Simulation summary

formula, system, theory, remark, final-state (FS) bond length of the new Si–O bond [Å]
amorphous SiO2 with 4.1 OH per nm², "reaction O-H* + SiH3Cl → O-SiH3* + HCl, 1.45 nm² cell", r2SCAN+rVV10, one patch of a glass that a learned potential made; the reference surface relaxed to a lower form; the slab has a lower form, 1.63